| formula | symmetry | method | Pb 6s orbital occupancy per atom | barycentre of the filled part of the Pb 6s band referenced to the valence band edge Ev [eV] | Pb 6p orbital occupancy per atom | barycentre of the filled part of the Pb 6p band referenced to the valence band edge Ev [eV] | Se 4p orbital occupancy per atom | barycentre of the filled part of the Se 4p band referenced to the valence band edge Ev [eV] |
|---|---|---|---|---|---|---|---|---|
| lead selenite | No. 14 | DFT-r2SCAN | 1.9 | -5.39 | 0.9 | -3.17 | 2.1 | -4.86 |